DFT results

- S adatom on free-standing monolayer 2H-MoTe₂: DFT-HSE06 (remark: not checked against measurements) binding energy of the free neutral atom to the sheet (positive if bound) 1.82 eV
- interstitial Ga inside the layer of free-standing monolayer GaSe: rev-vdW-DF2 (remark: the same atoms are lower as another defect; not checked against measurements) binding energy of the free neutral atom to the sheet (positive if bound) 0.25 eV
- H interstitial within a freestanding 2H-WSe₂ monolayer: r2SCAN+rVV10 (remark: not checked against measurements) binding energy of the free neutral atom to the sheet (positive if bound) 0.95 eV
- an adatom of N on free-standing monolayer 2H-MoSe2: DFT-HSE06 (remark: the same atoms are lower as another defect; not checked against measurements) binding energy of the free neutral atom to the sheet (positive if bound) 0.15 eV
- Hf adatom on free-standing monolayer 2H-WS₂: r2SCAN+rVV10 (remark: the same atoms are lower as another defect; not checked against measurements) binding energy of the free neutral atom to the sheet (positive if bound) 2.18 eV
- potassium adatom on free-standing single-layer 1T-SnS₂: rev-vdW-DF2 (remark: depends on the cell's size; not checked against measurements) binding energy of the free neutral atom to the sheet (positive if bound) 2.86 eV
- silicon ad-atom on a free-standing single sheet of hexagonal BN: DFT-HSE06 (remark: not checked against measurements) binding energy of the free neutral atom to the sheet (positive if bound) 0.50 eV
- F adatom on free-standing monolayer InSe: DFT-HSE06 (remark: the same atoms are lower as another defect; not checked against measurements) binding energy of the free neutral atom to the sheet (positive if bound) 2.12 eV
- gold adatom on free-standing single-layer 1T-HfSe₂: r2SCAN+rVV10 (remark: not checked against measurements) binding energy of the free neutral atom to the sheet (positive if bound) 1.58 eV
- interstitial titanium within the layer of free-standing single-layer 1T-PtSe₂: rev-vdW-DF2 (remark: not checked against measurements) binding energy of the free neutral atom to the sheet (positive if bound) 6.13 eV
- an adatom of Na on free-standing monolayer 1T-HfS2: rev-vdW-DF2 (remark: depends on the cell's size; not checked against measurements) binding energy of the free neutral atom to the sheet (positive if bound) 2.33 eV
- interstitial N inside the layer in free-standing monolayer 2H-MoS2: rev-vdW-DF2 (remark: the same atoms are lower as another defect; not checked against measurements) binding energy of the free neutral atom to the sheet (positive if bound) 1.46 eV
- Cl_ad on free-standing puckered single-layer SnS: r2SCAN+rVV10 (remark: not checked against measurements) binding energy of the free neutral atom to the sheet (positive if bound) 2.28 eV
- interstitial nitrogen within the layer of free-standing single-layer 1T-SnSe₂: DFT-HSE06 (remark: the same atoms are lower as another defect; not checked against measurements) binding energy of the free neutral atom to the sheet (positive if bound) 2.28 eV
- single H atom adsorbed on free-standing pentagonal PdS₂ monolayer: r2SCAN+rVV10 (remark: not checked against measurements) binding energy of the free neutral atom to the sheet (positive if bound) 1.40 eV
- an adatom of As on free-standing monolayer arsenene (buckled honeycomb): DFT-HSE06 (remark: depends on the cell's size; not checked against measurements) binding energy of the free neutral atom to the sheet (positive if bound) 1.25 eV
- Sn_ad on free-standing puckered single-layer SnSe: DFT-HSE06 (remark: not checked against measurements) binding energy of the free neutral atom to the sheet (positive if bound) 1.60 eV
- interstitial S inside the layer in free-standing monolayer GaS: DFT-HSE06 (remark: not checked against measurements) binding energy of the free neutral atom to the sheet (positive if bound) 2.56 eV
- Ge_ad on free-standing puckered single-layer GeS: rev-vdW-DF2 (remark: not checked against measurements) binding energy of the free neutral atom to the sheet (positive if bound) 2.34 eV
- extra Se atom at an interstitial site inside free-standing Janus monolayer WSSe in the 2H phase: DFT-HSE06 (remark: the same atoms are lower as another defect; not checked against measurements) binding energy of the free neutral atom to the sheet (positive if bound) -4.69 eV
- oxygen adatom on free-standing single-layer 1T-PtS₂: rev-vdW-DF2 (remark: not checked against measurements) binding energy of the free neutral atom to the sheet (positive if bound) 4.08 eV
- Ga adatom on free-standing monolayer GaTe: rev-vdW-DF2 (remark: not checked against measurements) binding energy of the free neutral atom to the sheet (positive if bound) 1.30 eV
- Ge_ad on free-standing puckered single-layer GeSe: r2SCAN+rVV10 (remark: the same atoms are lower as another defect; not checked against measurements) binding energy of the free neutral atom to the sheet (positive if bound) 2.41 eV